Simulation summary

Within HSE06-D3(BJ)//r2SCAN+rVV10 with a CCSD(T) cluster correction, the reaction PH2* → PH* + H* (decomposition of an adsorbed fragment; the group's H moves to a surface C atom that is two bonds from its site) at two neighbouring top atoms (C-PH2 and bare C) on otherwise hydrogen-covered 4H-SiC(000$\bar{1}$) (periodic surface cell, 0.98 nm²) (remark: r2SCAN+rVV10 missed its lab check on barriers) is found to have a forward activation energy of 0.62 eV and a reverse barrier of 1.64 eV.
The reaction InCp → In* + C5H5* (InCp = (cyclopentadienyl)indium) on amorphous Al$_{2}$O$_{3}$ surface bearing 7.2 OH groups per nm² (A = 1.11 nm², P = 10 Pa) was studied in transition-state theory on optB88-vdW//r2SCAN+rVV10 (remark: r2SCAN+rVV10 missed its lab check on sticking probabilities; a higher saddle may lie on the way; one patch of a glass that a learned potential made; other bonds change too; the adsorbed molecule has a nearly broken bond; the slab has a lower form; with estimated vibrations), where its decadic logarithm of the rate coefficient in s⁻¹ for reaction out of the adsorbed state at 250 °C equals 4.0.
Within r²SCAN, F_i in a-Ga-Zn-O (Ga:Zn = 2:1) (fluorine incorporated as fluoride, binding gallium at 1.99 Å and two zinc atoms at 2.07 and 2.40 Å, defect charge -1) (remark: a learned potential made the glass) is found to have a highest harmonic vibrational frequency of the defect atoms (host fixed) of 396 cm-1 and a Bader charge q$_{Bader}$ of that F of -0.81 e.
Hexamethyldisilazane adsorbed on methyl-functionalized amorphous SiO$_{2}$ (model of SiOCH) with 2.8 Si-CH$_{3}$/nm² and 1.4 OH/nm² (A = 1.45 nm², P = 10 Pa) was studied in transition-state theory on ωB97M-V//r2SCAN+rVV10 (remark: not checked against measurements; one patch of a glass that a learned potential made; the slab may have a lower form), where its log10 of the equilibrium site occupancy (fraction of sites) by the intact molecule at 250 °C, neglecting reactions equals -5.8.
Within rev-vdW-DF2//r2SCAN+rVV10, SiMe4 adsorbed on amorphous InGaZnO4 with 6.9 OH per nm² (undissociated, 0.86 molecules/nm²) (remark: not checked against measurements; one small patch, and a learned potential made the glass; the surface is metastable, as it has a lower form) is found to have an E$_{ads}$ (negative for stable adsorption) of -0.50 eV.
Within HSE06, Br on As's site in zinc-blende AlAs [F-43m] (remark: a charge may not be stable) is found to have a trap level E$_{t}$ − E$_{v}$ (2+/+) of 1.63 eV, a trap depth E$_{c}$ − E$_{t}$ (2+/+) of 0.46 eV, a trap level E$_{t}$ − E$_{v}$ (+/0) of 1.82 eV and a trap depth E$_{c}$ − E$_{t}$ (+/0) of 0.27 eV.
gaseous GeMeBr2 (name: dibromo(methyl)germanium) was studied in ωB97X-D3(BJ), where its zero point energy (ZPE) equals 1.049 eV, its lowest vibrational frequency in the harmonic approximation equals 92 cm-1 and its highest harmonic frequency equals 3190 cm-1.
Within HSE06, free-standing GaTe monolayer with Zn at the Ga site is found to have a stable charge state at midgap Fermi level of -1 e, a most positive stable charge state of 1 e and a smallest stable q (signed) of -1 e.
F migration by the interstitial mechanism in Pd2Si [P-62m] (in the slowest direction, within the (001) plane) was studied in r2SCAN+rVV10 + harmonic transition-state theory on rescaled r2SCAN geometries and vibrations (remark: not checked against measurements), where its log₁₀[D(100 °C)/(m² s⁻¹)] equals -35.1, its log₁₀[D(400 °C)/(m² s⁻¹)] equals -22.5, its log₁₀[D(800 °C)/(m² s⁻¹)] equals -16.6, its apparent activation energy of the diffusion coefficient at 400 °C equals 2.09 eV and its log₁₀ of the diffusivity prefactor in m²/s at 400 °C equals -6.8.
Within GGA-PBEsol, a 2-atom Ag cluster on Si(111), with one H on each top Si atom (lowest form found, unreacted with the surface) (remark: the same calculation in r2SCAN+rVV10 missed its lab check) is found to have a −E$_{form}$ per atom of the adsorbed cluster, relative to isolated adatoms (positive = stable) of 0.46 eV, a detachment energy of one atom to an isolated adatom of 0.92 eV, an energy per atom relative to the bulk metal of 1.70 eV and a per-atom atomisation energy of the adsorbed cluster into gas-phase atoms, leaving the clean slab of 1.39 eV.
gaseous IrCp(CO)(SMe2)⁻ (doublet, in loosely held pieces, anion of: carbonyl(cyclopentadienyl)(dimethyl sulfide)iridium) was studied in ωB97X-D3(BJ) (remark: the ion is at best metastable), where its Ir-C distance (min.) equals 1.800 Å and its Ir-S internuclear distance equals 4.698 Å.
Within r2SCAN+rVV10, the reaction O-H* + SnCl4 → O-SnCl3* + HCl (first ligand exchange) on OH-terminated β-Ga$_{2}$O$_{3}$(010) with 5.8 terminal OH/nm² plus 5.8 bridging OH/nm² (periodic surface cell, 1.37 nm²) is found to have a ΔZPE_ads before reaction of 0.04 eV and a ZPE correction to the reaction energy, separated reactants → separated products of -0.11 eV.